With r2SCAN+rVV10, we obtain for Ca5Sb3 [P6_3/mcm] an electrons per atom (filled shells, Sb 5s) of 1.8, a band centre from the Fermi level (filled shells, Sb 5s) of -9.63 eV, an electrons per atom (filled shells, Sb 5p) of 4.9 and a band centre from the Fermi level (filled shells, Sb 5p) of -2.77 eV.